compound; space group; case; functional; remark; result; measured
Zn3MgO4; P3m1, #156; (11-20) surface, t_film = 4.9 Å; HSE06@PBE; -; ionization potential 7.31 eV; -
SnSiO4; C2221; P substituting for O (site 1 of 2), 6.25% P; DFT-PBEsol; -; "total magnetic moment per cell 1 μ_B; max. atomic spin moment ms 0.367 μ_B"; -
Al2Y3; P42/mnm, #136; (100) surface, t_film = 8.2 Å; DFT-PBE; -; DOS within ~0.2 eV of EF 1.227 states/eV per atom; -
BiCu3Se2O8Cl; Pmmn, #59; neutral copper on the selenium site, supercell size: 30 atoms; PBE+D3(BJ); doubtful: the moment doesn't fit the electron count, so bands are partly filled on this k-mesh; calculated E_LUMO − E_HOMO 0.000 eV; -
CuAgPO4; P21/c, #14; neutral silver on the phosphorus site, supercell size: 28 atoms; DFT-r2SCAN; -; "total magnetic moment per cell 0.025 μ_B; max. atomic spin moment ms 0.013 μ_B"; -
Ti3TaSi4; Pmmm, #47; germanium replacing silicon (site 2 of 2), site fraction 1/16; DFT-PBEsol; -; substitutional energy 0.28 eV; -
α-NaFeO2-type BiKS2; -; neutral copper interstitial defect, 28-atom supercell, referenced to the pure elements; PET-OMat-S (machine-learned potential); -; E_f 1.14 eV; -
TiVO4; Cmmm; neutral O vacancy (next to 2 Ti and 1 V), 24-atom cell; DFT-PBE; -; "average outward relaxation of the first-neighbor shell around the defect 0.283 Å; largest displacement magnitude among host-lattice atoms 0.312 Å"; -
AgAuPt2; C2/m, #12; (010) surface, t_film = 4.2 Å; DFT-PBEsol; -; E_surf 1.89 J m⁻²; -
ZnHgCd2S4; P3m1, #156; -; DFT-PBEsol; -; "a-axis lattice constant 4.040 Å; lattice parameter c 13.33 Å"; -
PbCd2SeTe2; Cm; -; DFT-r2SCAN; -; E_f -0.54 eV per atom; -
B20 CoSi; P213; (001) surface, 11.0 Å film; SCAN; -; work function 4.55 eV; CoSi (P213): work function 4.87 eV (polycrystal)
Hf2SSe3; P-3m1; -; r²SCAN+D3(BJ); -; "a-axis lattice constant 7.423 Å; lattice parameter c 6.146 Å; density 7.090 g/cm³; mean NN distance 2.610 Å; average interlayer spacing 6.146 Å"; -
TiS; -; (10-10) film, thickness ≈ 8 Å, Te substituted for the outermost S; DFT-PBE; -; magnetic moment per atom 0.28 μB per atom; -
CdZn2Sb2P4; P-42m, #111; -; DFT-PBE; doubtful: the cell and its end members may not have kept one structure; enthalpy of mixing ΔH_mix from the P-43m end members Zn3Sb2P4 and Cd3Sb2P4 -6.538 meV/atom; -
Si2Ge3C3; R3m, #160; -; PET-OMat-S (machine-learned potential); -; E_f 0.44 eV per atom; -